First-principles data

| Crystal | Space group | Theory | Remark | Formation energy [eV per atom] |
|---|---|---|---|---|
| trigonal NbCo₂Cu | P3m1 | GGA-PBE | doubtful: it includes the strain energy of another functional's geometry | 0.23 |